At the MS1 level, Ba2CaTaO6 in C2/m (-0.5% biaxial strain in the (001) plane) shows a volume of 16 Å³ per atom.
According to r²SCAN, Nb5Pb in Cmmm has a calculated band gap of 0.0 eV.
According to HSE, SrZn4Ge3 in P4/mmm has a bulk modulus of 63 GPa.
At the DFT-LDA level, Sn3CdS4 in Pm-3m (remark: without LO-TO splitting) shows a highest zone-center phonon frequency of 171 cm⁻¹.
According to GGA-PBEsol, Pb2MgZnS4 in Pmm2 has a formation energy of -0.7 eV per atom.
At the PET-OMat-S (machine-learned potential) level, ZrMoSi in Pnma shows a volume of 17 Å³ per atom.
According to r²SCAN, Mg2Cd3Se3Te2 in R3m (-3% biaxial strain in the (10-10) plane) has a calculated smallest direct gap of 0.732 eV.
At the MACE-MPA-0 (machine-learned potential) level, LiCrO2 in C2/m (+1.5% biaxial strain in the (001) plane) (remark: doubtful) shows an energy relative to the unstrained cell of 4.323 meV/atom and a mean in-plane stress, positive in tension of 4.836 GPa.
According to MS2, MnAu2Sn in Fm-3m (-1.5% uniaxial strain along [111]) has a volume of 18 Å³ per atom.
According to TM, In3B2PAs4 in Imm2 (remark: doubtful: it includes the strain energy of another functional's geometry) has a formation energy of 0.2 eV per atom.
At the r²SCAN level, Al6AsS4 in Cmcm shows a lowest optical phonon at the zone centre (negative if imaginary) of -65.41 cm⁻¹.
According to r²SCAN+rVV10, Pb4Bi4Se5Te5 in Pm (+2.4% biaxial strain in the (001) plane) has a calculated smallest direct gap of 0.675 eV.
According to HSE, CaHgAs in C2/m has a mean distance from the Hg site to its 4 nearest neighbours of 2.814 Å.
According to TPSS, dinickel germanide (Ni2Ge) in P-62m (+2% biaxial strain in the (0001) plane) has a density of states within about 0.2 eV of the Fermi level of 0.440 states/eV per atom.
According to r²SCAN, Li5BiO5 in C2/m has a density of 4.655 g/cm³, a mean distance to the nearest neighbour of 1.980 Å, a lattice constant a of 9.800 Å, a lattice constant b of 4.200 Å, a lattice constant c of 5.943 Å and a β of the conventional cell of 109.3 °.
At the SevenNet-l3i5 (machine-learned potential) level, V6CoPd in Pm-3 shows a bulk modulus of 217 GPa.